DFT results

crystal  space group  case  observed  method  remark  γ_surf [J/m²]
Al2CuNi  P4/mmm  (110)-oriented surface, 8.3 Å thin film  -  optB86b-vdW  doubtful: it includes the strain energy of another functional's geometry  1.54
Sc2O3  P-3m1  (0001)-oriented surface, 16.7 Å thin film  -  DFT-PBE  doubtful: it includes the strain energy of another functional's geometry  0.39
ZnCdMgO3  P3m1  (11-20)-oriented surface, 5.0 Å thin film  -  DFT-PBE  -  0.85
FeB-type HfSi  -  (100)-oriented surface, 13.7 Å thin film  -  DFT-r2SCAN  doubtful: it includes the strain energy of another functional's geometry  2.64
ordered In0.4Al0.6As  Imm2  (100)-oriented surface, 8.3 Å thin film  -  DFT-PBEsol  -  0.68
HfGeN2O  Cc  (010) surface, 9.3 Å film  -  SevenNet-l3i5 (machine-learned potential)  -  1.21
B1 HfC  -  (001)-oriented surface, 4.6 Å thin film  HfC (phase not stated): mean surface energy 1.825 J/m² (1773 K, multiphase equilibrium)  SevenNet-l3i5 (machine-learned potential)  -  1.74
GeSi2N4  P21/m  (010) surface, 7.4 Å film  -  DFT (LDA)  doubtful: it includes the strain energy of another functional's geometry  2.87